First-principles data

| crystal | symmetry | method | result |
|---|---|---|---|
| Sr2Pt3Ga4Ge | P-4m2 | r²SCAN | interband ε_2 at 0.5 eV 62; interband ε_2 at 0.75 eV 38; interband ε_2 at 1 eV 33; interband ε_2 at 1.25 eV 30; interband ε_2 at 1.5 eV 28; interband ε_2 at 2 eV 18 |
| Sc4Rh2CuAg | R-3m | r²SCAN | interband ε_2 at 3 eV 9.5; interband ε_2 at 5 eV 11 |
| SrNi2Si | P6_3/mmc | r²SCAN | interband ε_2 at 0.5 eV 5.6; interband ε_2 at 0.75 eV 3.4; interband ε_2 at 1 eV 4.4; interband ε_2 at 1.25 eV 9.2; interband ε_2 at 1.5 eV 13; interband ε_2 at 2 eV 10 |
| TaMo2Cr | F-43m | r²SCAN | interband ε_2 at 0.5 eV 63; interband ε_2 at 0.75 eV 40; interband ε_2 at 1 eV 42; interband ε_2 at 1.25 eV 44; interband ε_2 at 1.5 eV 33; interband ε_2 at 2 eV 29 |
| HfCu2Au2 | R-3m | r²SCAN | interband ε_2 at 3 eV 13; interband ε_2 at 5 eV 11 |
| LaRuZn4 | Cmmm | r²SCAN | interband ε_2 at 0.5 eV 35; interband ε_2 at 0.75 eV 28; interband ε_2 at 1 eV 20; interband ε_2 at 1.25 eV 16; interband ε_2 at 1.5 eV 15; interband ε_2 at 2 eV 18 |
| YRe4Si2 | P4_2/mnm | r²SCAN | interband ε_2 at 3 eV 25; interband ε_2 at 5 eV 10 |
| TaNiRhZn | F-43m | r²SCAN | interband ε_2 at 0.5 eV 145; interband ε_2 at 0.75 eV 65; interband ε_2 at 1 eV 38; interband ε_2 at 1.25 eV 15; interband ε_2 at 1.5 eV 16; interband ε_2 at 2 eV 21 |
| PuSe2 | P4/nmm | r²SCAN | interband ε_2 at 0.5 eV 23; interband ε_2 at 0.75 eV 11; interband ε_2 at 1 eV 11; interband ε_2 at 1.25 eV 10; interband ε_2 at 1.5 eV 8.3; interband ε_2 at 2 eV 4.6 |
| Ti3Fe2Rh | P4/mmm | r²SCAN | interband ε_2 at 3 eV 21; interband ε_2 at 5 eV 12 |
| SrAu4Al2 | I4/mmm | r²SCAN | interband ε_2 at 0.5 eV 84; interband ε_2 at 0.75 eV 51; interband ε_2 at 1 eV 38; interband ε_2 at 1.25 eV 29; interband ε_2 at 1.5 eV 25; interband ε_2 at 2 eV 20 |
| TiVWCr | F-43m | r²SCAN | interband ε_2 at 0.5 eV 110; interband ε_2 at 0.75 eV 68; interband ε_2 at 1 eV 49; interband ε_2 at 1.25 eV 27; interband ε_2 at 1.5 eV 21; interband ε_2 at 2 eV 23 |
| ScZr2Ga9 | P4/mmm | r²SCAN | interband ε_2 at 3 eV 17; interband ε_2 at 5 eV 12 |
| Ba3Pd4P4 | Pmmm | r²SCAN | interband ε_2 at 0.5 eV 39; interband ε_2 at 0.75 eV 16; interband ε_2 at 1 eV 12; interband ε_2 at 1.25 eV 12; interband ε_2 at 1.5 eV 11; interband ε_2 at 2 eV 7.1 |
| LaPdSn3 | I4mm | r²SCAN | interband ε_2 at 0.5 eV 57; interband ε_2 at 0.75 eV 40; interband ε_2 at 1 eV 35; interband ε_2 at 1.25 eV 38; interband ε_2 at 1.5 eV 34; interband ε_2 at 2 eV 25 |
| Sr2Ge2Bi | P4/mbm | r²SCAN+rVV10 | interband ε_2 at 0.5 eV 21; interband ε_2 at 0.75 eV 15; interband ε_2 at 1 eV 18; interband ε_2 at 1.25 eV 24; interband ε_2 at 1.5 eV 27; interband ε_2 at 2 eV 21 |